Simulation summary

Fd-3m ZnFe2O4(100) on P-4m2 AlGaAs2(100) [zincblende (110)] by r2SCAN+rVV10 -> work of separation 2.20 J/m^2, d_min (film–substrate) 1.73 Å, dipole-induced potential shift at the interface 1.43 eV
tetragonal AlInP₂ (100) [zincblende (110)] on an orthorhombic strontium carbonate (001) substrate by r2SCAN+rVV10 -> work of separation 0.75 J/m^2, d_min (film–substrate) 1.83 Å, dipole-induced potential shift at the interface 2.45 eV
cubic TiRe (100) on a rhombohedral LaCuO₂ (01-12) substrate by r2SCAN+rVV10 (remark: this method failed a lab check: work of separation) -> work of separation 2.41 J/m^2
I-42d ZnSnAs2(100) on Fd-3m Ge(100), fit 3 by r2SCAN+rVV10 -> work of separation 1.24 J/m^2, closest approach of atoms across the junction 2.45 Å, dipole-induced energy shift at the interface 0.11 eV
monoclinic arsenic triselenide (010) on a cubic lead selenide (110) substrate by r2SCAN+rVV10 -> work of separation 0.38 J/m^2, d_min (film–substrate) 3.41 Å, dipole-induced potential shift at the interface -0.18 eV
Ca(111) on YOF(0001) (rhombohedral oxyfluoride structure) by r2SCAN+rVV10 (remark: this method failed its lab check) -> work of separation 0.69 J/m^2, interfacial work of adhesion (bounded above by 2γ of the metal) 0.69 J/m^2, equilibrium contact angle 77 deg
orthorhombic nickel germanide (001) on a hexagonal hafnium (0001) substrate by r2SCAN+rVV10 -> work of separation 4.10 J/m^2, d_min (film–substrate) 2.60 Å, Φ(NiGe) − Φ(Hf) 0.03 eV
ruthenium aluminide (110) deposited on platinum silicide (210) by r2SCAN+rVV10 (remark: this method failed its lab check) -> work of separation 3.18 J/m^2, interfacial work of adhesion (bounded above by 2γ of the metal) 3.18 J/m^2, equilibrium contact angle 80 deg